Calculations on melilite-type Ba2MgGe2O7 (gap: HSE06, wavelength: 193, thickness: 500) with r²SCAN with independent particles and HSE06's gap, at long wavelengths yield a n(0) (IPA) of 1.71 and an independent-particle birefringence Δn in the long-wavelength limit of 0.037.

With r²SCAN+rVV10, we obtain for Pb4InTe5 (space group No. 139) a mean atomic volume of 33.4 A^3/atom.

With HSE06, we obtain for Li3Zn2SbO6 (space group No. 12) a mean atomic volume of 9.6 A^3/atom.

With Boltzmann equation in r²SCAN, we obtain for MnIrBr6 (space group No. 148) (temperature: 300) an average frequency-normalised phonon broadening at 300 K at the r2SCAN level of 3.1 % and a relative coherence contribution to the lattice thermal conductivity at 300 K (BTE, r2SCAN) of 9.00 %.